Computed values

Task: estimate the PBEsol (partly with r²SCAN force constants) + T-matrix result for K substituting for Al in 2H-aluminium nitride (q = -2) (remark: not checked against measurements; the defect's scattering is probably a little low; a weak resonance can come from the cell's size).
Answer: resonant phonon-scattering frequency 3.6 THz

Q: What does r²SCAN give for Mo substituting for Nb in columbium carbide (space group Fm-3m, no. 225)?
A: The Bader charge of Mo is 1.43 e, the magnetic moment of Mo is 0.0 μB, the relaxation volume is -1.7 Å³ and the shortest Mo-C distance is 2.17 Å.

Task: estimate the HISS result for Ge dangling bond back-bonded to two Ge and one O near the GeO2/Ge(001) interface (0.9 Å into the Ge from interface 1, total charge 0, reaction: Ge-H → bare Ge + H in a nearby bond) (remark: one path at one site in one model; not checked against measurements).
Answer: forward barrier 2.26 eV, reverse barrier 0.71 eV and reaction energy (final less initial state) 1.55 eV

Q: What does HSE06 give for Ge-doped ZrO2 in the polar Pca2₁ phase, 12.5% of cation sites, with the dopants aggregated on neighbouring sites (at zero stress, Zr28Ge4O64 supercell without domain walls, tensor axes: 1 long axis, 3 along P (P = 0 in fluorite)) (remark: not checked against measurements)?
A: The elastic constant C44 is 83 GPa, the elastic constant C55 is 34 GPa and the elastic constant C66 is 93 GPa.

Task: estimate the RPBE//rev-vdW-DF2 result for MoO(C6H6) on Mo(321) (remark: the same calculation in rev-vdW-DF2 missed its lab check).
Answer: formation energy (against Mo(s), CH4(g), H2O(g) and H2(g)) 4.82 eV

Task: estimate the HSE06 on r²SCAN geometries result for a Zn atom (bonded to 5 O; 3.51 Å from the defect) at an O vacancy (charge +2; the missing O was bonded to 1 In, 2 Ga and 1 Zn; nearest metals Ga at 2.3 Å, In at 2.4 Å, Ga at 2.5 Å, Ga at 2.8 Å and Zn at 2.9 Å) in amorphous InGaZnO4 (remark: such values missed their lab check; a learned potential made the glass; the sign means little, as η is near 1).
Answer: quadrupole coupling C_Q of ⁶⁷Zn 19.8 MHz

Q: What does HSE06 give for the N interstitial in bixbyite diindium trioxide (space group Ia-3, no. 206) (charge 0, spin 1/2, about C1 symmetry, nucleus: In with 6 O at 2.07 to 2.30 Å, 2.99 Å from the atom with the most spin) (remark: the isotropic part lacks core polarization)?
A: The isotropic ¹¹⁵In hyperfine coupling a is -48.8 MHz and the axial ¹¹⁵In hyperfine coupling b (A∥ = a + 2b) is 0.96 MHz.

Q: What does RPBE on r²SCAN geometries give for vacancy-assisted Ag migration in zirconium(III) nitride (space group Fm-3m, no. 225) (substitutional on the Zr site, paired with a Zr vacancy, chemical potentials limited by the elemental phases or spontaneous vacancy formation, competing compounds neglected) (remark: the same calculation in r2SCAN missed its lab check; diffusion in real samples may be far faster)?
A: The activation energy of diffusion with equilibrium vacancies (Zr-rich) is 5.06 eV and the activation energy of diffusion with equilibrium vacancies (N-rich) is 3.09 eV.

Task: estimate the transition-state theory on HSE06-D3(BJ)//r²SCAN+rVV10 result for the reaction Mo(cht)(CO)3 → Mo(cht)(CO)2* + CO (Mo(cht)(CO)3 = tricarbonyl(cycloheptatriene)molybdenum) at a full inhibitor layer of bis(dimethylamino)dimethylsilane (bound by SiMe2(NMe2)2 + H* → SiC4H12N* + C2H7N; 1.8 per nm²), less one molecule per cell, on a-Al2O3 with an OH site density of 7.2 sites/nm² (1.11 nm² periodic slab, gas held at 10 Pa) (remark: not checked against measurements; one patch of a glass that a learned potential made; the slab has a lower form; with estimated vibrations).
Answer: log10 of the net rate per site in s⁻¹, ignoring competing reactions (150 °C) -8.0, log10 of the net rate per site in s⁻¹, ignoring competing reactions (250 °C) -6.9 and log10 of the net rate per site in s⁻¹, ignoring competing reactions (350 °C) -6.2

Task: estimate the RPBE on rescaled r²SCAN geometries result for a freestanding (110) thin film (t = 0.4 nm) of nickel monoaluminide (space group Pm-3m, no. 221) (2-atomic-layer-thick film) (remark: this method missed its lab check on elements' work functions).
Answer: work function 4.64 eV

Task: estimate the PBE0-D4//rev-vdW-DF2 result for solid Y(diglyme)(hfac)3 (molecular crystal, space group Pna21, 4 formula units per primitive cell, hypothetical packing copied from the Tb analogue) (remark: the same calculation in rev-vdW-DF2 missed its lab check on differences between like compounds).
Answer: static sublimation energy (no vibrations) 123.8 kJ/mol, sublimation enthalpy at 298 K (estimated as the static energy minus 2RT) 118.8 kJ/mol and D4 dispersion part of the static sublimation energy 124.4 kJ/mol

Task: estimate the HSE06 result for an O vacancy near the interface of HfO2/SiO2 on Si(001) (1.6 Å deep in amorphous HfO2 from its first interface with SiO2, interface 2, site bonded to 3 Hf) (remark: one site in one model; shallow levels aren't counted; the defect moves or rebonds away from this site; a lower structure may be missing).
Answer: stable charge across the gap of Si 2 e

Q: What does r²SCAN ΔSCF on r²SCAN+rVV10 geometries give for a C atom (bonded to 3 H and C) of intact adsorbed EtOH on dried amorphous SiO2, with strained, exposed Si and 1.4 free OH per nm² (coverage 0.69 per nm²) (remark: its lab check passed, but had no case like this; one small patch, and a learned potential made the glass; the surface is metastable, as it has a lower form)?
A: The core-level C 1s binding energy (from the vacuum level of the adsorbate-free surface, calibrated to one measured line) is 291.43 eV.

Task: estimate the B2GP-PLYP-D3(BJ)//ωB97X-D3(BJ) result for the removal of one chlorine atom from an isolated GeHFCl molecule to leave GeHF (remark: not checked against measurements).
Answer: bond dissociation energy at 0 K 2.56 eV

Q: What does LDA give for wurtzite-structure Al0.75Sc0.25N with 6.25% cation-site occupancy by silicon and 2.08% charge-compensating metal-site vacancies ((0001) thin film under +3% biaxial strain, one quasirandom Al32Sc12Si3N48 supercell) (remark: not checked against measurements)?
A: The longitudinal sound speed along c at open circuit is 8.37 km/s.

Q: What does r²SCAN molecular dynamics give for one impact of a neutral 15 eV Ar atom on clean Cu(111) (incident at 90° to the surface plane, undeflected path 0.71 Å from one Cu and 1.90 Å from a second, both in the topmost layer, target temperature 0 K, depth increasing inward from the highest host atom) (remark: one trajectory, not a mean)?
A: The distance from the projectile to its nearest atom (at 1.3 fs) is 4.01 Å, the distance from the projectile to its nearest atom (at 8.9 fs) is 3.37 Å, the distance from the projectile to its nearest atom (at 16.6 fs) is 2.74 Å, the distance from the projectile to its nearest atom (at 24.4 fs) is 2.12 Å, the distance from the projectile to its nearest atom (at 33.1 fs) is 1.60 Å and the distance from the projectile to its nearest atom (at 35.2 fs) is 1.56 Å.